With r2SCAN, we obtain for a sheet of stannic selenide (SnSe2) an EA of 5.24 eV.

With LDA, we obtain for a sheet of stannic sulfide (SnS2) (bilayer, parallel stacking, S over S) an EA of 5.56 eV.

Calculations on a sheet of Ga2SeS (parallel-stacked bilayer, S on top of Ga) with LDA (remark: doubtful) yield an EA of 3.95 eV.

With HSE06@PBE, we obtain for a sheet of plumbous bromide (PbBr2) (parallel-stacked bilayer, Br on top of Pb) an EA of 4.00 eV.

Calculations on a sheet of MoS2 (two layers, turned 180°, S over S) with HSE03 yield an EA of 4.03 eV.

Calculations on a sheet of plumbous chloride (PbCl2) (two stacked monolayers, same orientation, chlorine above deeper-lying chlorine) with PBEsol yield an EA of 4.42 eV.

With PBE, we obtain for a sheet of nickelous bromide (NiBr2) (bilayer, 180° twist, Br on top of Br) an EA of 5.15 eV.

Calculations on a sheet of Si3H (two layers, parallel, H over a hollow) with LDA yield an EA of 3.96 eV.